1. CuNaBrI [#156]: r²SCAN calculated band gap 1.82 eV
2. GaY3Mg2 [#164]: HSE calculated band gap 0.00 eV
3. GaHf4S8 [#216]: LAK calculated band gap 0.00 eV
4. Mn2TaS6 [#12], no spin: MS-PBEl calculated band gap 0.00 eV